First-principles data

When a single interstitial Ir atom in a-Zn2SiO4 (q = 0, ensemble mean over amorphous models, lowest-energy site in each) is calculated with r2SCAN meta-GGA (remark: this method missed its lab check; a learned potential made the glass; charge or spin leaves the guest in some cells), the nearest-neighbor distance of Ir is 1.98 Å.